Simulation summary

Butanethiol adsorbed on SiO₂(101) (α-cristobalite, OCH₃ coverage 4.9 nm⁻²) (1.63 nm² cell) was studied in r²SCAN+rVV10 (remark: not checked against measurements), where its adsorption energy of the intact molecule, negative when bound equals -0.51 eV.
Tetrakis(dimethylamido)titanium adsorbed on a full inhibitor layer of acetylacetone (enol) (bound by Hacac → C5H7O2* + ½ H2; 2.5 per nm²), less one molecule per cell, on bare ruthenium(0001) (1.57 nm² cell) was studied in optB88-vdW//r²SCAN+rVV10 (remark: not checked against measurements), where its adsorption energy of the intact molecule, negative when bound equals -1.07 eV.
Within HSE06-D3(BJ)//r²SCAN+rVV10, (cyclopentadienyl)tris(dimethylamido)hafnium adsorbed on a full inhibitor layer of butylphosphonic acid (bound by BuPO3H2 + OH* → PC4H10O3* + H2O; 3.3 per nm²), less one molecule per cell, on amorphous HfO₂ with 6.7 OH/nm² (1.19 nm² cell) (remark: not checked against measurements; one patch of a glass that a learned potential made) is found to have an adsorption energy of the intact molecule, negative when bound of -1.31 eV.
Within optB88-vdW//r²SCAN+rVV10, MoOF4 adsorbed on a full inhibitor layer of (dimethylamino)trimethylsilane (bound by SiMe3(NMe2) + H* → SiC3H9* + C2H7N; 2.7 per nm²), less one molecule per cell, on amorphous Al₂O₃ with 7.2 OH/nm² (1.11 nm² cell) (remark: not checked against measurements; one patch of a glass that a learned potential made; the slab has a lower form) is found to have an adsorption energy of the intact molecule, negative when bound of -1.47 eV.
Trihydrido(trimethylamine)aluminium adsorbed on NH₂/NH-terminated amorphous Si₃N₄ (4.3 NH₂/nm², 4.3 NH/nm²) (1.16 nm² cell) was studied in HSE06-D3(BJ)//r²SCAN+rVV10 (remark: not checked against measurements; one patch of a glass that a learned potential made; the slab has a lower form), where its adsorption energy of the intact molecule, negative when bound equals -1.21 eV.
(cyclopentadienyl)tris(dimethylamido)hafnium adsorbed on a full inhibitor layer of benzotriazole (bound by benzotriazole → C6H5N3*; 2.0 per nm²) on bare tungsten(110) (1.48 nm² cell) was studied in optB88-vdW//r²SCAN+rVV10 (remark: not checked against measurements; the adsorbed precursor has a lower state, perhaps behind a barrier), where its adsorption energy of the intact molecule, negative when bound equals -1.34 eV.
Si2Cl6 adsorbed on H-terminated Si(100)-(2×1), one H per surface dimer atom (1.18 nm² cell) was studied in rev-vdW-DF2//r²SCAN+rVV10 (remark: not checked against measurements), where its adsorption energy of the intact molecule, negative when bound equals -0.46 eV.
HfCl4 adsorbed on a full inhibitor layer of hexanethiol (bound by HexSH → C6H13S* + ½ H2; 6.1 per nm²) on bare copper(111) (1.48 nm² cell) was studied in r²SCAN+rVV10 (remark: not checked against measurements), where its adsorption energy of the intact molecule, negative when bound equals -0.30 eV.
RuO4 adsorbed on a full inhibitor layer of butylamine (bound by BuNH2 → C4H10N* + ½ H2; 5.6 per nm²), less one molecule per cell, on TiN (100), bare (1.78 nm² cell) was studied in rev-vdW-DF2//r²SCAN+rVV10 (remark: not checked against measurements; the adsorbed precursor has a lower state, perhaps behind a barrier), where its adsorption energy of the intact molecule, negative when bound equals -2.63 eV.